First-principles data

r2SCAN meta-GGA run on Zn₄Au₃MgLa₂ (space group P4̄m2) finished: volume-normalized absorption cross section of a small nanosphere in water (400–700 nm) = 26 μm²/μm³, volume-normalized absorption cross section of a small nanosphere in water (700–1350 nm) = 5.2 μm²/μm³
r2SCAN meta-GGA run on Ga₆PtY (space group P4/mmm) finished: atomic volume = 18.4 A^3/atom
r2SCAN meta-GGA run on RuLi₅O₆ (space group C2/m) finished: Ru 4d electron count per atom (filled states) = 5.3, mean energy of the filled ruthenium 4d states measured from the Fermi level = -5.68 eV, O 2p electron count per atom (filled states) = 5.0, mean energy of the filled oxygen 2p states measured from the Fermi level = -2.75 eV
r2SCAN meta-GGA run on Ga₅CoDy (space group P4/mmm) finished: shear modulus = 62.6 GPa, E = 155 GPa, Poisson's ratio (μ) = 0.24, theoretical density = 8.04 g/cm³, bulk modulus = 98.5 GPa, universal anisotropy factor A_U = 0.08